Crystal  System  Theory  Remark  Relative enthalpy ΔH at 298 K (isolated reactants taken as zero) [kJ/mol]
intermediate of the gas-phase ligand exchange Pt(CH3)3Cp + Zn(C2H5)2 → Pt(C2H5)(CH3)2Cp + Zn(C2H5)(CH3)  spin multiplicity 1, containing both the breaking and the forming bonds  PW6B95-D3(BJ)//ωB97X-D3(BJ)  not checked against measurements  79.5
reactant complex of the gas-phase abstraction Ru(CH2CHCHCH2)(PhEt) + O → Ru(cyclo[C(CH2CH2)CHCHCHCHCH])(CH2CHCHCH2) + OH  triplet; PhEt: ethylbenzene  r2SCAN-D4//ωB97X-D3(BJ)  not checked against measurements  -252.7
pre-reaction complex of the gas-phase oxidative addition RhCl(PF3) + HBr → RhHBrCl(PF3)  S = 1  PW6B95-D3(BJ)//ωB97X-D3(BJ)  not checked against measurements  -48.8
ligand-exchange intermediate for TiF4(g) + SnCl4(g) → TiClF3(g) + SnCl3F(g)  spin multiplicity 1, containing both the breaking and the forming bonds  PBE0-D3(BJ)//ωB97X-D3(BJ)  not checked against measurements  32.6
ligand-exchange intermediate for GaHF2(g) + BH3(g) → GaH2F(g) + BH2F(g)  spin multiplicity 1, containing both the breaking and the forming bonds  r2SCAN-D4//ωB97X-D3(BJ)  not checked against measurements  -112.1
the product complex of the gas-phase ligand exchange SiH2(OCH3)2 + AlH3 → SiH3OCH3 + AlH2(CH3O)  singlet  r2SCAN-D4//ωB97X-D3(BJ)  not checked against measurements  -133.2
WO(OH)2Cl2···H2O precursor complex on the gas-phase protolysis pathway to WO(OH)3Cl + HCl  spin multiplicity 1  PBE0-D3(BJ)//ωB97X-D3(BJ)  not checked against measurements  -47.1
product complex of the gas-phase reaction CoCp(CO)2 + SiH(OSiH3)3 → CoH(CO)2 + Si(OSiH3)3(cyclo[CHCHCHCHCH])  singlet; second reactant: a molecular model of a hydride; surface modeled: silica  r2SCAN-D4//ωB97X-D3(BJ)  not checked against measurements  58.5
product complex (PC) of the gas-phase ligand-exchange reaction WCl6 + Al(N(CH3)2)3 ⟶ W(N(CH3)2)Cl5 + Al(N(CH3)2)2Cl  spin multiplicity 1  ωB97M-V//ωB97X-D3(BJ)  not checked against measurements  -176.2
WO(CH3)Cl3···In(CH3)2Cl product complex formed by gas-phase ligand exchange between WOCl4 and In(CH3)3  spin multiplicity 1  ωB97M-V//ωB97X-D3(BJ)  not checked against measurements  -141.6
MoBr4···CH3OH precursor complex on the gas-phase protolysis pathway to Mo(CH3O)Br3 + HBr  S = 1  PW6B95-D3(BJ)//ωB97X-D3(BJ)  not checked against measurements  -64.5
reactant complex (RC) for Al(CH3)2Cl + (CH3)3CNH2 → Al((CH3)3CNH)(CH3)Cl + CH4 (protolysis, gas phase)  spin multiplicity 1  PBE0-D3(BJ)//ωB97X-D3(BJ)  not checked against measurements  -130.1
Ta(CH3)(NH2)2Cl2···NH3 precursor complex on the gas-phase protolysis pathway to Ta(NH2)3Cl2 + CH4  spin multiplicity 1  PW6B95-D3(BJ)//ωB97X-D3(BJ)  not checked against measurements  -79.6
W(CH3O)Cl4···CH3OH precursor complex on the gas-phase protolysis pathway to W(CH3O)2Cl3 + HCl  2S+1 = 2  ωB97M-V//ωB97X-D3(BJ)  not checked against measurements; strong spin-orbit coupling is left out  -93.6
reactant complex of the gas-phase abstraction Rh(EtCp)(CO)2 + H → Rh(cyclo[C(CHCH3)CHCHCHCH])(CO)2 + H2  2S+1 = 2  PW6B95-D3(BJ)//ωB97X-D3(BJ)  not checked against measurements  -104.2
pre-reaction complex of the gas-phase oxidative addition RhCl(CO) + SiHCl3 → RhH(SiCl3)Cl(CO)  S = 1  PW6B95-D3(BJ)//ωB97X-D3(BJ)  not checked against measurements  -43.0
the reactant complex of the gas-phase abstraction Zr(N(CH3)2)4 + H → Zr(CH3NCH2)(N(CH3)2)3 + H2  doublet  PBE0-D3(BJ)//ωB97X-D3(BJ)  not checked against measurements  -39.5
Ti(OH)3F···H2O precursor complex on the gas-phase protolysis pathway to Ti(OH)4 + HF  spin multiplicity 1  r2SCAN-D4//ωB97X-D3(BJ)  not checked against measurements  -39.4
the product complex of the gas-phase ligand exchange PtH(CH3)(CO)2 + BH3 → PtH2(CO)2 + BH2CH3  singlet  PW6B95-D3(BJ)//ωB97X-D3(BJ)  not checked against measurements  -108.5
post-reaction complex of the gas-phase protolysis ScCl3 + HBr → ScBrCl2 + HCl  spin multiplicity 1  PW6B95-D3(BJ)//ωB97X-D3(BJ)  not checked against measurements  -57.5
the reactant complex of the gas-phase ligand exchange MoO2(acac)2 + SiH2Cl2 → MoO2(acac)Cl + SiH2ClOC(CH3)(CHC(CH3)(O))  singlet; acac: acetylacetonate  PBE0-D3(BJ)//ωB97X-D3(BJ)  not checked against measurements  -27.7
reactant complex of the gas-phase abstraction Cu(iPr-amd) + O → Cu(CH3CH(CH3)NC(CH3)NC(CH3)CH3) + OH  triplet; iPr-amd: N,N'-diisopropylacetamidinate  ωB97M-V//ωB97X-D3(BJ)  not checked against measurements  -249.8
SnH3Cl···AlH2Cl product complex formed by gas-phase ligand exchange between SnH2Cl2 and AlH3  spin multiplicity 1  ωB97M-V//ωB97X-D3(BJ)  not checked against measurements  -138.2
the product complex of the gas-phase protolysis MnCp2 + HCOOH → Mn(HCOO)Cp + CpH  sextet  PBE0-D3(BJ)//ωB97X-D3(BJ)  not checked against measurements; a ground state's spin is unsure  -69.4
product-side complex along the gas-phase abstraction path from MoCl4 + SiCl3 to MoCl3 + SiCl4  spin multiplicity 4  ωB97M-V//ωB97X-D3(BJ)  not checked against measurements  -158.3
pre-reaction complex of the gas-phase ligand exchange Pt(CH3)2F4 + Al(CH3)3 → Pt(CH3)3F3 + Al(CH3)2F  spin multiplicity 1  r2SCAN-D4//ωB97X-D3(BJ)  not checked against measurements  -80.4
an intermediate of the gas-phase ligand exchange Pt(MeCp)(CH3)3 + Al(C2H5)3 → Pt(C2H5)(MeCp)(CH3)2 + Al(C2H5)2(CH3)  singlet, with both the old and the new bonds  r2SCAN-D4//ωB97X-D3(BJ)  not checked against measurements  22.1
an intermediate of the gas-phase ligand exchange Al(C2H5)2F + Zn(C2H5)2 → Al(C2H5)3 + Zn(C2H5)F  singlet, with both the old and the new bonds, off the path  PBE0-D3(BJ)//ωB97X-D3(BJ)  not checked against measurements  -66.3
the product complex of the gas-phase ligand exchange HfF4 + SiCl(CH3)3 → HfClF3 + SiF(CH3)3  singlet  r2SCAN-D4//ωB97X-D3(BJ)  not checked against measurements  -79.5
intermediate of the gas-phase ligand exchange ScCp2Cl + AlH3 → ScHCpCl + AlH2Cp  spin multiplicity 1, containing both the breaking and the forming bonds  r2SCAN-D4//ωB97X-D3(BJ)  not checked against measurements  -86.1
reactant complex of the gas-phase protolysis Al(CH3CH(CH3)O)(CH3)2 + PH3 → Al(CH3)2(PH2) + CH3CH(CH3)OH  spin multiplicity 1  PW6B95-D3(BJ)//ωB97X-D3(BJ)  not checked against measurements  -37.0
reactant complex of the gas-phase reaction HfCp2Cl2 + Si(NH2)4 → Hf(NH2)CpCl2 + Si(NH2)3(cyclo[CHCHCHCHCH])  singlet; second reactant: a molecular model of an amino group; surface modeled: silicon nitride  PW6B95-D3(BJ)//ωB97X-D3(BJ)  not checked against measurements  -35.5